Computed values

| crystal | space group | case | functional | remark | result | measured |
|---|---|---|---|---|---|---|
| MoTeF12 | P21/m | - | r²SCAN+rVV10 | - | K_0 14 GPa | - |
| orthorhombic bismuth(V) fluoride | Cmc2_1, no. 36 | - | HSE06+D3 | - | calculated minimum direct band gap 3.11 eV; calculated band gap with SOC 3.14 eV; volumetric mass density 5.25 g/cm^3; energy relative to the most stable decomposition products 114 meV/atom | BiF5 (I4/m): density 5.55 g/cm³ (298 K) |
| MgSi4C3N2 | I-4m2 | (001) surface | r²SCAN+rVV10 | may be polar | surface energy per unit area 3.98 J/m² | - |
| orthorhombic SmDyAl2O6 | Pmn2_1, no. 31 | - | HSE06 | 4f levels left out | calculated minimum direct band gap 6.89 eV | - |
| monoclinic Ca4Al2Sb2Se3 | C2/m, no. 12 | - | r2SCAN | - | K_0 47 GPa | - |
| VCr2C | Cmcm | - | r2SCAN | - | cell volume per atom 9.9 Å³/atom | - |
| monoclinic Sc5O2N3 | C2/m, no. 12 | (10-3)-oriented surface | r2SCAN | - | surface energy per unit area 1.42 J/m² | - |
| MgAu2HfO4 | C2/c | - | r²SCAN+U, scaled to measurement | - | Mn²⁺ luminescence energy from r2SCAN+U 1.66 eV | - |
| Cs2Cu2TiGeO6 | P2/c | - | HSE06, intrinsic part, bands filled at 300 K | - | spin-Hall conductivity (SHC) at the HSE06 level 1 ħ/e S/cm; HSE06 spin Hall conductivity with spin polarization parallel to the spin current 0 ħ/e S/cm | - |
| rhombohedral KSr15Ir8Ta8O48 | R3, no. 146 | - | r2SCAN | - | magnetization M 0.00 μB/atom | - |
| rhombohedral Li6CuAl2 | R-3m, no. 166 | (11-20)-oriented surface | the study of adsorption in HSE06 (starting from r²SCAN's structures) | - | oxygen adsorption energy calculated with the HSE06 hybrid functional -1.88 eV | - |
| trigonal LuAl3Te6 | P-31c, no. 163 | (11-21)-oriented surface | r²SCAN+rVV10 | - | surface energy per unit area 0.42 J/m² | - |
| orthorhombic HgSnSe | Cmme, no. 67 | - | r²SCAN+rVV10 | - | rigidity modulus 11 GPa; Young's modulus 30 GPa | - |
| monoclinic AlNbO3 | P2_1, no. 4 | (001)-oriented surface | r2SCAN | - | surface energy per unit area 1.57 J/m² | - |
| triclinic Cu9O8(O2) | P-1, no. 2 | - | r²SCAN+U+rVV10 | - | volumetric mass density 6.31 g/cm^3; energy relative to the most stable decomposition products 71 meV/atom | - |
| spinel ZnSc2Se4 | - | temperature: 300, carriers: electrons, doping: 19 | r2SCAN | - | AMSET-calculated n-type mobility at 300 K along the axis with the second-highest mobility 151 cm²/(V s); relative contribution of polar optical phonons to electron scattering in the pure crystal at 300 K 100 %; polar optical phonon scattering rate of electrons in the pure crystal at 300 K 45.0 per ps; electron mobility at n = 10¹⁹ cm⁻³ and 300 K (AMSET) 193 cm²/(V s); electrical conductivity σ calculated with AMSET for 10¹⁹ cm⁻³ electron doping at 300 K 310 S/cm; AMSET-calculated best-axis power factor (PF) at 300 K, maximized over electron concentration 6.0 μW/(cm K²) | - |
| trigonal NaTa3N4 | P-3m1, no. 164 | - | r2SCAN | - | rigidity modulus 118 GPa; Young's modulus 299 GPa | - |
| cubic RuGe | Pm-3m, no. 221 | (210)-oriented surface | r2SCAN | - | work function φ 4.62 eV | - |
| Ir3InN | Pm-3m | - | r2SCAN | - | E_form 0.52 eV per atom | - |
| tetragonal VCoSn4 | P4/nbm, no. 125 | (110)-oriented surface | RPBE | - | adsorption energy of atomic hydrogen at the GGA-RPBE level -0.29 eV | - |
| tetragonal Si2Te3I2 | P-4, no. 81 | - | DD-r²SCANH with spin-orbit coupling | - | calculated E_gap 2.43 eV | - |
| trigonal Cu2SiSe3 | P3_1, no. 144 | - | HSE06 | - | magnetization M 0.00 μB/atom | - |
| monoclinic Ca11Si4O19 | Cm, no. 8 | - | r2SCAN | - | volumetric mass density 2.97 g/cm^3; energy relative to the most stable decomposition products 61 meV/atom; crystal binding energy relative to isolated atoms 6.06 eV per atom | - |
| monoclinic Tl2V2O7 | P2_1/c, no. 14 | - | r²SCAN+U | - | cell volume per atom 17.2 Å³/atom | - |